When GaIn2Sb3 (Imm2, no. 44) is calculated with PBEsol, the E_form is -0.08 eV atom⁻¹.

When BaMgO3Pt (C2/m, no. 12) is calculated with HSE06, the E_form is -1.81 eV atom⁻¹.

We ran r2SCAN+SOC on FrInTe2 (P63/mmc, no. 194) and found that its E_form is -0.73 eV atom⁻¹.

When Ag2SrTe2 (P-3m1, no. 164) is calculated with LDA, the E_form is -0.69 eV atom⁻¹.

We ran r2SCAN on CuO6Sr4Zn (C2/m, no. 12) and found that its E_form is -2.38 eV atom⁻¹.

We ran r2SCAN+SOC on LaSr4 (R-3m, no. 166) and found that its E_form is 0.11 eV atom⁻¹.

We ran r2SCAN on AlGaIn2Te4 (C2, no. 5) and found that its E_form is -0.35 eV atom⁻¹.

We ran PBEsol on Br3ClHgNa2 (Cm, no. 8) and found that its E_form is -1.20 eV atom⁻¹.

When BaMoO6SrZn (F-43m, no. 216) is calculated with PBEsol, the E_form is -2.43 eV atom⁻¹.

We ran optPBE-vdW on Al4IrMo2Ru5 (I4/mmm, no. 139) and found that its E_form is -0.52 eV atom⁻¹.

We ran r2SCAN on Ag3Zr2 (I4/mmm, no. 139) and found that its E_form is 0.00 eV atom⁻¹.

We ran GAM on InGaAl2N4 (Pmm2) and found that its E_form is -0.22 eV atom⁻¹.

When BaGa4O10Pb3 (P1, no. 1) is calculated with SevenNet-0 (machine-learned potential), the E_form is -1.70 eV atom⁻¹.

When KScTe2 (P-3m1, no. 164) is calculated with MS2, the E_form is -1.34 eV atom⁻¹.

When Cl3HgIPb2 (Cm, no. 8) is calculated with PBEsol, the E_form is -0.87 eV atom⁻¹.

When Zr2TiPtSi4 (Pm) is calculated with PBEsol, the E_form is -0.76 eV atom⁻¹.